Calculated properties

## Ge, boron interstitial defect (B_i), net charge -1 e
PBEsol results
remark: rough, as its electronic state depends on the k-points; the host's gap nearly or wholly closes in this functional; sensitive to a small gap between the defect's levels
smallest eigenvalue of the on-site force-constant matrix of B: 5.9 eV/Å²
intermediate principal on-site spring constant k_mid of boron: 8.3 eV/Å²
largest eigenvalue of the on-site force-constant matrix of B: 17.4 eV/Å²